DFT results

Ti₄GaC₂S [P6̄m2, no. 187] by DFT (r2SCAN) -> elastic stiffness constant C11 345 GPa, elastic stiffness constant C12 76.0 GPa, elastic stiffness constant C13 81.2 GPa, elastic stiffness constant C33 317 GPa, elastic stiffness constant C44 132 GPa
intermetallic Mn₂Pd₅In [Pbam, no. 55] by DFT (r2SCAN) -> Bader partial charge averaged over Mn sites 0.91 e, Bader partial charge averaged over Pd sites -0.49 e, Bader partial charge averaged over In sites 0.62 e